First-principles data

formula & space group & functional & result \\
\hline
rhombohedral CsEu(SeO$_4$)$_2$ & R$\bar{3}$, no. 148 & r2SCAN meta-GGA & absolute difference between majority- and minority-spin VBM energies 0.23 eV; conduction band edge splitting ΔE$_c$ between spin channels 3.84 eV \\
tetragonal RhPt & I4$_1$/amd, no. 141 & r2SCAN meta-GGA & calculated VBM–CBM gap 0.00 eV \\
monoclinic RbAmW$_2$O$_8$ & C2/c, no. 15 & r2SCAN meta-GGA & magnitude of m$_s$(Am) with SOC 5.24 Bohr magnetons \\
CaCo2P2 & I4/mmm & r2SCAN meta-GGA & modulus of elasticity in shear 87.1 GPa; E 202 GPa; Poisson's ratio (μ) 0.16; ρ$_{calc}$ 5.20 g cm⁻³; bulk modulus under hydrostatic loading 93.3 GPa; universal anisotropy 0.72 \\
hexagonal Nb$_4$AlSnC$_2$ & P$\bar{6}$m2, no. 187 & r2SCAN meta-GGA & compression modulus 174 GPa \\
rhombohedral PtZn$_6$Ga$_{12}$ & R$\bar{3}$, no. 148 & r2SCAN meta-GGA & atomic volume 17.4 Å³/atom \\
monoclinic AgCu$_3$F$_9$ & P2$_1$/m, no. 11 & r2SCAN meta-GGA & stiffness coefficient c$_{44}$ 25.3 GPa; stiffness coefficient c$_{55}$ 47.9 GPa; stiffness coefficient c$_{66}$ 30.9 GPa; stiffness coefficient c$_{15}$ -12.2 GPa; stiffness coefficient c$_{25}$ -3.5 GPa; stiffness coefficient c$_{35}$ -5.0 GPa \\
PrPd3S4 & Pm-3n & r2SCAN meta-GGA & average Bader volume of Pr 18.2 Å^3; average Bader volume of Pd 18.6 Å^3; average Bader volume of S 20.0 Å^3 \\